| Formula | Space group | experiment | Functional | Shear modulus of elasticity [GPa] | E-modulus [GPa] |
|---|---|---|---|---|---|
| AlZr₂Ti₂TaN₆ | C2/m, No. 12 | - | r2SCAN | 156 | 394 |
| Co6Ta2O9(TeO3)2 | R32 | - | r2SCAN+U+rVV10 | 38 | 96 |
| B₆AsP₅ | C2, No. 5 | - | r2SCAN | 167 | 374 |
| barium beryllium boride (BaBe₁₂B) | Fm-3c, No. 226 | - | r2SCAN | 99 | 221 |
| gallium aluminum telluride (GaAl₂Te₃) | Cmc2₁, No. 36 | - | r2SCAN+D4 | 12 | 30 |
| Zn3BeTe4 | Pmn21 | - | r2SCAN+rVV10 | 28 | 72 |
| lithium scandium magnesium germanide (Li₂ScMg₁₅Ge₉) | F222, No. 22 | - | r2SCAN | 39 | 94 |
| Ti-Fe-Ir-Bi compound Ti₉Fe₄Ir₃Bi₂ | P4mm, No. 99 | - | r2SCAN | 52 | 135 |
| CaFe₂Sb₂(PO₄)₆ | R-3, No. 148 | - | r2SCAN+U | 53 | 129 |
| CsSi | I41/acd | - | r2SCAN+rVV10 | 10 | 25 |
| tantalum oxide (Ta₂O₅) | I4₁/amd, No. 141 | Ta2O5 (phase not stated): shear modulus = 58 GPa (effective C44 of textured sputtered film, surface acoustic waves), Young's modulus = 140 GPa (deposited film) | r2SCAN | 63 | 173 |
| Ta-Ga compound TaGa₂ | Cmcm, No. 63 | - | r2SCAN | 97.4 | 241 |
| V-W compound VW | Pm-3m, No. 221 | - | PBEsol | 77 | 210 |
| AlWO5 | C2/c | - | r2SCAN+U | 37 | 88 |
| Nb4WC5 | I4/m | - | r2SCAN | 211 | 521 |
| Cs₂TeO₄ | Pnma, No. 62 | - | r2SCAN+rVV10 | 10 | 27 |